{"formula": "elemental ruthenium", "sg": "P6_3/mmc", "case": "substitutional Al-Al pair on Ru sites, 96-site cell, d_pair = 3.77 Å, site-to-site distance 3.79 Å, 4 host neighbors in common", "xc": "PBEsol on rescaled r2SCAN geometries", "remark": "the same calculation in r2SCAN missed its lab check on indium's pairs in Cu and Ag; the interaction reaches far, so further shells and periodic images may matter", "binding energy (positive for attraction) [eV]": -0.009}
{"formula": "gas-phase reaction between CrO2Cl2 and H2 yielding the addition product Cr(OH)2Cl2", "xc": "ωB97M-V//ωB97X-D3(BJ)", "remark": "not checked against measurements", "Δ_rH(298 K) [kJ/mol]": -274.2, "ΔG of reaction at 100 °C and 1 bar [kJ/mol]": -241.9, "ΔG of reaction at 200 °C and 1 bar [kJ/mol]": -233.1, "ΔG of reaction at 300 °C and 1 bar [kJ/mol]": -224.4, "ΔG of reaction at 400 °C and 1 bar [kJ/mol]": -215.7}